[transition-state theory on optB88-vdW//r2SCAN+rVV10] amorphous SiO2 surface with an OH density of 4.1 nm⁻², reaction O-[C8H11O2Si]* + MoCl5 → O-MoCl4* + [C8H11O2Si]Cl at a full inhibitor layer of trimethoxy(phenyl)silane (bound by SiPh(OMe)3 + H* → SiC8H11O2* + CH4O; 2.1 per nm²), A = 1.45 nm², P = 10 Pa (remark: not checked against measurements; an unconfirmed saddle; one patch of a glass that a learned potential made; the slab has a lower form; with estimated vibrations): log10[k(400 °C)/s⁻¹] for the adsorbed precursor state reacting = -4.4
[GGA-PBEsol] S at the (221)[1-10] Σ9 STGB of fcc Cu, solute coverage 1.3 atoms/nm² (remark: the same calculation in r2SCAN missed its lab check): impurity segregation energy at its preferred segregation site, relative to its preferred site in bulk copper (negative if bound) = -0.69 eV
[scalar-relativistic Hartree-Fock] an isolated pair of neutral W and Pt atoms, lowest electronic state found, spin-unrestricted (remark: unlike r2SCAN's): net number of unpaired electrons at 0.5 Å = 0.00, net number of unpaired electrons at 0.7 Å = 6, net number of unpaired electrons at 1.1 Å = 6, net number of unpaired electrons at 1.5 Å = 4, net number of unpaired electrons at 1.8 Å = 4
[r2SCAN ΔSCF] amorphous In-Ga-Zn oxide (In:Ga:Zn = 2:1:2), O atom (neighbours Zn at 2.03 Å (which has 4 O), In at 2.09 Å (5 O), In at 2.12 Å (5 O), In at 2.34 Å (6 O); 2.43 Å from the defect) at an O vacancy (charge +2; the missing O was bonded to 2 In and 2 Zn; nearest metals In at 2.4 Å, Zn at 2.7 Å, In at 2.8 Å, Zn at 3.2 Å and In at 3.6 Å) (remark: not checked against measurements; a learned potential made the glass; includes a lasting rearrangement of the glass; without the cell's charged background, about 0.2 eV higher per unit of positive charge): core-electron binding energy shift ΔCEBE of O 1s from the O mean in the defect-free film = 0.54 eV
[r2SCAN+rVV10] isolated slab with 6 metal-atom layers built from bulk antipolar Pbca HfO2 in the (100) orientation, indexed with a = 10.0 Å, b = 5.2 Å, c = 5.0 Å, clean slab biaxially strained by +3% (remark: this method missed its lab check; it may have no barrier to the lower form; only metastable): percentage change from bulk in the separation of cation layers 1 and 2 (labelled from the surface inwards, mean of upper and lower faces) = -2.4 %, percentage change from bulk in the separation of cation layers 2 and 3 (labelled from the surface inwards, mean of upper and lower faces) = 0.1 %, percentage change from bulk in the separation of cation layers 3 and 4 (labelled from the surface inwards, mean of upper and lower faces) = -0.3 %
[B2GP-PLYP-D3(BJ)//ωB97X-D3(BJ)] gaseous Al(MeCp)Me, name: methyl(methylcyclopentadienyl)aluminium (remark: not checked against measurements): vertical ionisation energy (VIE) = 5.95 eV, adiabatic ionization energy = 4.89 eV, electron affinity (vertical) = 0.26 eV, adiabatic electron affinity (rearranged anion) = 1.04 eV, anion vertical detachment energy (after anion rearrangement) = 1.90 eV
[GGA-PBEsol] Hf0.5Zr0.5O2 in the tetragonal P42/nmc phase with 6.25% germanium substitution on the cation sublattice, fully relaxed Hf15Zr15Ge2O64 supercell, one special quasi-random structure (remark: not checked against measurements; the cell is held, and may deform if free): mean optical dielectric constant = 5.32
[RPBE] indium antimonide (F-43m): lattice parameter a = 6.716 angstrom [observed: a = 6.479 Å (sphalerite, 298 K)]
[HSE06 on r2SCAN geometries] amorphous In-Ga oxide (In:Ga = 1:1), Ga atom (bonded to 4 O at 1.81 to 1.93 Å), defect-free, quenched sample 3 (remark: such values missed their lab check; a learned potential made the glass): ⁷¹Ga NMR quadrupolar coupling parameter C_Q = -19.0 MHz
[ωB97M(2)//PBE0-D3(BJ)] the gas-phase reaction Ru(EtCp)Me(CO)2 + H2 → Ru(EtCp)H(CO)2 + CH4 (remark: not checked against measurements; oxidative addition wasn't searched): ΔH‡ (298 K), one step, relative to separated reactants = 213.9 kJ/mol
[ωB97M-V//ωB97X-D3(BJ)] gas-phase dissociation AlCl2(NHtBu)⁺ → AlCl(NHtBu)⁺ (rearranged) + Cl (remark: not checked against measurements): energy of dissociation at 0 K = 2.95 eV
[r²SCAN] interfacial Cl in the Mo(110)/N-TiN(111) coincidence interface (N-terminated TiN), substitutional at the most loosely packed Mo site, 0.98 nm² per solute, 14:13 supercell matching, rotation 0.8°, in-plane strain in TiN of 0.2% and -2.7% (remark: not checked against measurements; an idealized interface, with no sites tried inside the TiN): impurity segregation energy with respect to the substitutional position in bulk Mo (negative = attractive) = -0.63 eV
[PBE0-D3(BJ)] gaseous SbCl2Br: dipole moment = 2.37 D, highest occupied molecular orbital eigenvalue, ε_HOMO = -8.38 eV, calculated frontier orbital energy gap = 6.26 eV, ZPE = 8.0 kJ/mol, standard molar entropy S°_m(298 K) = 358 J/(mol K), harmonic vibrational frequency of the most intense IR band = 359 1/cm
[r²SCAN] amorphous InGaZnO4 with a low mass density of 5.24 g cm⁻³, In atom (neighbours O at 2.05, 2.10, 2.11, 2.13 and 2.14 Å; nearest metal In at 3.19 Å; 3.24 Å from the defect) at interstitial H (charge 0; as H on metal; nearest metals Zn at 1.8 Å, Ga at 3.1 Å, Zn at 3.2 Å, In at 3.2 Å and In at 3.3 Å) (remark: a learned potential made the glass; this form is never the stable one in HSE06): spin-up minus spin-down s-electron count in the atomic PAW sphere = -0.001 electrons, p spin population ρ_p inside the atom's PAW sphere = -0.001 electrons, spin-up minus spin-down d occupation in the atom's PAW sphere = 0.000 electrons
[LAK on r2SCAN geometries] amorphous In-Zn mixed oxide with a molar In-to-Zn ratio of 5:1, In atom (bonded to 5 O; 3.73 Å from the defect) at an O vacancy holding one H (charge +1; as H on metal; the missing O was bonded to 1 In and 2 Zn; nearest metals In at 1.8 Å, Zn at 2.1 Å, Zn at 2.7 Å, In at 3.6 Å and In at 3.6 Å) (remark: such values missed their lab check, which had only other elements; a learned potential made the glass): ¹¹⁵In C_Q = 225 MHz
[r²SCAN] Cu substituting for Ru at the coincidence interface of RuAl(110) with N-terminated TiN(111), one solute atom per 1.64 nm², matched at 13:21 surface cells, rotated by 11.3°, TiN strained by 1.7% and -1.2% (remark: not checked against measurements; an idealized interface, with no sites tried inside the TiN): energy change on moving the solute from a substitutional site in bulk RuAl to the most stable segregation site = -0.46 eV
[PW6B95-D3(BJ)//ωB97X-D3(BJ)] exchange reaction MoO2I2(g) + SiH2Cl2(g) → MoH(O)2I(g) + SiHCl2I(g) (remark: not checked against measurements): Δ‡H at 298 K (singlet PES, referenced to separated reactants) = 99.3 kJ/mol
[rev-vdW-DF2] reaction C6H6* → CHCHCHCHCHCH* on Rh(111) (remark: not checked against measurements): surface reaction energy ΔE, each adsorbate in its own cell = 0.84 eV
[optB88-vdW//r2SCAN+rVV10] TiN (100), bare, reaction [C4H9S]* + ZrCl4 → Cl* + [C4H9S]ZrCl3* at a full inhibitor layer of butanethiol (bound by BuSH → C4H9S* + ½ H2; 5.6 per nm²), less one molecule per cell,, 1.78 nm² of surface per supercell (remark: not checked against measurements; from a constrained structure, not a true saddle; its electronic state is in doubt; the reference layer relaxed to a lower form): activation barrier from the adsorbed state = 1.13 eV
[r2SCAN+rVV10 with HSE06 band edges + a hydrogenic model with r2SCAN's band mass] romarchite (tin monoxide), B interstitial (remark: an unsure finite-size correction; a lower state may be missing; this method missed its lab check): trap level E_t − E_v (+/0) = 0.26 eV, trap depth E_c − E_t (+/0) = 0.01 eV
[r2SCAN + Boltzmann transport with a constant mean free path] Zr3NiO (Cmcm), structure optimized with r2SCAN, axes chosen so that b > c > a (remark: this method missed its lab check; a component's sign depends on the scattering that is assumed): ordinary Hall effect (OHE) coefficient in a weak a-axis magnetic field at 295 K (negative for electrons) = -1.96 ×10⁻¹⁰ m³/C, low-field ordinary Hall constant at 295 K for a field applied along the b direction (positive if hole-like) = -3.52 ×10⁻¹⁰ m³/C, ordinary Hall coefficient R_0 in the low-field limit (T = 295 K, H ∥ c, negative for electrons) = 0.558 ×10⁻¹⁰ m³/C, 295 K ordinary Hall coeff. (low field, avg. over directions, − for electrons, + for holes) = -1.64 ×10⁻¹⁰ m³/C
[r2SCAN+rVV10] isolated tungsten atom on a free-standing hexagonal BN monolayer with a single nitrogen vacancy, TS for passing through the sheet: vertical displacement from the sheet midplane, upward positive = 0.62 angstrom, QTAIM charge of W = 0.97 e, site-projected moment of W (Hirshfeld scheme) = 1.16 μB, net magnetic moment (spin) = 1 μB, shortest W–B distance d_min = 1.94 angstrom, shortest W–N distance d_min = 1.96 angstrom
[ωB97M(2)//PBE0-D3(BJ)] the gas-phase reaction La(iPr-fmd)3 + HF → LaF(iPr-fmd)2 + HiPr-fmd, iPr-fmd: N,N'-diisopropylformamidinato (remark: not checked against measurements): enthalpy change of the reaction at 298 K = -32.7 kJ/mol
[RPBE//r2SCAN+rVV10] monolayer MoS2 with 11.5 × 10¹⁴ cm⁻² of adsorbed oxygen, reaction O(g) → O(surface), periodic surface cell, 1.40 nm² in area (remark: not checked against measurements; a rebuilt layer, which a real surface needn't reach): avg. reaction energy, zero to current coverage = -3.81 eV